Compound	Space group	System	Theory	Remark	Result
cubic SrCaTi$_2$O$_6$	Fm$\bar{3}$m	-	r²SCAN	-	VRH shear modulus G 119.7 GPa; polycrystalline Young's modulus (Hill) 297.4 GPa; Poisson's ratio from the Hill-averaged bulk and shear moduli 0.242; longitudinal wave velocity of the polycrystalline aggregate 8.803 km/s; transverse acoustic velocity v$_T$ in polycrystalline form 5.136 km/s; θ$_D$^el 747.4 K
tetragonal Th$_2$SiGeO$_8$	I$\bar{4}$m2	-	r²SCAN	-	ρ 6.875 g/cc; mean nearest-neighbor separation 1.809 Å; unit-cell edge length a 7.210 Å; unit-cell parameter c 6.437 Å; average distance from Ge to its 4 nearest neighbors 1.749 Å; average distance from Si to its 4 nearest neighbors 1.644 Å
Ga3Al3As3Bi2Sb	Cm	(010) surface, 12.8 Å film	LDA	doubtful: it includes the strain energy of another functional's geometry	specific surface energy 0.6 J m-2
cubic KRbAgAlF$_6$	F$\bar{4}$3m	-	GGA-PBEsol	-	bulk modulus K 55 GPa
monoclinic AlInB$_6$N$_4$P$_4$	Pm	-	PBE+D3(BJ)	-	E$_{form}$ -0.1 eV atom⁻¹
orthorhombic MgZn$_2$O$_3$	Cmc2$_1$	substitutional N impurity at the O site (next to 2 Mg and 2 Zn), 16.7% N substitution	revTPSS	-	net magnetic moment of the simulation cell (spin only) 1 μ_B; largest on-site spin moment 0.464 μ_B
ScHfZr2N	Cmc21	-	GGA-PBE	-	E$_{form}$ -0.8 eV atom⁻¹
orthorhombic TiPtSi$_2$(100) slab	Pmn2$_1$	3.6 Å thin film	GGA-PBE	-	electron affinity (EA) 3.8 eV